* GdCoGa2 in Cmcm: r2SCAN elastic shear modulus 42 GPa, elastic modulus (E) 108 GPa
* cubic Sc<sub>2</sub>Co<sub>21</sub>B<sub>6</sub> in Fm-3m, #225: r2SCAN elastic shear modulus 84 GPa, elastic modulus (E) 221 GPa